DFT results

Formula  Symmetry  Method  Result
SrNiGeSi2  I4mm  r²SCAN  ε_2^inter(3 eV) 17; ε_2^inter(5 eV) 11
Sr2Zn5Sn3  Ibam  r²SCAN  ε_2^inter(0.5 eV) 64; ε_2^inter(0.75 eV) 36; ε_2^inter(1 eV) 22; ε_2^inter(1.25 eV) 18; ε_2^inter(1.5 eV) 21; ε_2^inter(2 eV) 27
La8ZnAl2  Immm  r²SCAN  ε_2^inter(0.5 eV) 96; ε_2^inter(0.75 eV) 65; ε_2^inter(1 eV) 52; ε_2^inter(1.25 eV) 44; ε_2^inter(1.5 eV) 40; ε_2^inter(2 eV) 23
Co-Pt compound Co3Pt  I4/mmm  r²SCAN  ε_2^inter(3 eV) 16; ε_2^inter(5 eV) 6.4
NpRh3H  Pm-3m  r²SCAN  ε_2^inter(3 eV) 22; ε_2^inter(5 eV) 14
Hf-Ag-In compound HfAgIn2  P4/mmm  r²SCAN  ε_2^inter(3 eV) 23; ε_2^inter(5 eV) 5.0
Fe-Ni-Cu compound FeNi2Cu  P4/mmm  r²SCAN  ε_2^inter(3 eV) 12; ε_2^inter(5 eV) 5.1
CaPd2GeSi  P4/nmm  r²SCAN  ε_2^inter(3 eV) 3.7; ε_2^inter(5 eV) 6.9
platinum boride Pt5B2  C2/c  r²SCAN  ε_2^inter(3 eV) 12; ε_2^inter(5 eV) 9.1
CaAg5Zn2  Immm  r²SCAN  ε_2^inter(3 eV) 2.9; ε_2^inter(5 eV) 4.7
Pd-Au-In compound Pd4Au4In  I4/mmm  r²SCAN  ε_2^inter(0.5 eV) 13; ε_2^inter(0.75 eV) 13; ε_2^inter(1 eV) 21; ε_2^inter(1.25 eV) 19; ε_2^inter(1.5 eV) 16; ε_2^inter(2 eV) 12
scandium tin selenide Sc2SnSe  Pmmn  r²SCAN  ε_2^inter(0.5 eV) 29; ε_2^inter(0.75 eV) 24; ε_2^inter(1 eV) 22; ε_2^inter(1.25 eV) 20; ε_2^inter(1.5 eV) 19; ε_2^inter(2 eV) 16
Sc-Ti-Ni-Cu compound ScTiNiCu  F-43m  r²SCAN  ε_2^inter(0.5 eV) 79; ε_2^inter(0.75 eV) 39; ε_2^inter(1 eV) 22; ε_2^inter(1.25 eV) 17; ε_2^inter(1.5 eV) 12; ε_2^inter(2 eV) 9.2
Fe-Co-Ni-Al compound FeCoNiAl  F-43m  r²SCAN  ε_2^inter(3 eV) 12; ε_2^inter(5 eV) 6.0
strontium calcium tin nitride Sr5Ca2Sn3N2  Cmmm  r²SCAN  ε_2^inter(3 eV) 8.4; ε_2^inter(5 eV) 5.6
W10Si3B3  Fmm2  r²SCAN  ε_2^inter(3 eV) 12; ε_2^inter(5 eV) 12